Computed values

Q: What does HSE06 give for Mg<sub>Al</sub>–V<sub>Al</sub> in alpha-Al<sub>2</sub>O<sub>3</sub> (R-3c, rhombohedral) (charge -1, spin 1/2, about C1 symmetry, nucleus: Al with 6 O at 1.82 to 1.99 Å, 1.92 Å from the atom with the most spin) (remark: the ground state is unsure)?
A: The ²⁷Al quadrupolar coupling constant is 3.28 MHz, the nuclear quadrupole coupling asymmetry η is 0.53, the Voronoi spin population of the atom is -0.006 electrons, the PAW-sphere s spin population of the atom is -0.003 electrons, the local p-channel spin population (PAW-sphere projection) is -0.004 electrons and the d-orbital spin population in the atom's PAW sphere is -0.001 electrons.